Calculated properties

Formula	Symmetry	Theory	E_form [eV per atom]	measured
CrB-type VB	-	r2SCAN	-0.92	formation enthalpy -33.1 kcal/mol (298 K)
AuNi2Mg3La3	P-62m, No. 189	r2SCAN	-0.38	-